Calculated properties

At the ωB97M-V//ωB97X-D3(BJ) level, the process e⁻ + Co(CF3)(CO)4 → Co(CO)4 + CF3⁻ (dissociative attachment, gas phase) (remark: not checked against measurements; the double hybrid and the other functionals disagree) shows a thermochemical threshold Eth(0 K) of 0.36 eV.
According to ωB97M-V//ωB97X-D3(BJ), the gas-phase dissociative ionization e⁻ + MnCp(CO)2(PF3) → MnCp(CO)2⁺ + PF3 + 2 e⁻ (remark: not checked against measurements; the double hybrid and the other functionals disagree; a ground state's spin is unsure) has a thermochemical threshold Eth(0 K) of 8.38 eV.